ωB97X-D3(BJ) run on gaseous Hf(allyl)(NMe2)3⁺, doublet, cation of: (allyl)tris(dimethylamido)hafnium finished: shortest Hf-C distance (center to ligand) = 2.406 Å, longest Hf-C distance (center to ligand) = 2.476 Å, shortest Hf-N distance (center to ligand) = 2.003 Å, longest Hf-N distance (center to ligand) = 2.229 Å, smallest N-Hf-N angle = 98 degrees, largest N-Hf-N angle = 117 degrees